Calculated properties

- P42/nmc tetragonal ZrO2, Y on 6.25% of cation sites, compensating O vacancies on 1.56% of O sites, epitaxially strained to the (111) plane of the polar phase at 0% biaxial strain, in its own lowest-energy orientation, single Zr30Y2O63 SQS: r2SCAN+rVV10 mean Z* of Y 3.99 e, mean Z* of Zr 5.41 e, mean Z* of O -2.70 e
- polar orthorhombic (Pca21) HfO2 with Y on 6.25% of the cation sites and compensating vacancies on 1.56% of the O sites, (001) film at +2% biaxial strain, one quasi-random Hf30Y2O63 cell: r2SCAN+rVV10 mean Z* of Y 3.94 e, mean Z* of Hf 5.16 e, mean Z* of O -2.58 e